Simulation summary

r²SCAN predicts that Cd4HgSe5 (P3m1) (P3m1 order with 20% unlike pairs) has a lattice parameter a of 4.352 Å, a cell parameter along the c axis of 35.48 Å, a calculated density of 5.965 g cm⁻³ and an average nearest-neighbor distance ⟨dNN⟩ of 2.661 Å.